Simulation summary

We ran DFT-r2SCAN on Cu2HfCa (P4/mmm) and found that its density of electronic states at εF is 0.63 per eV per atom.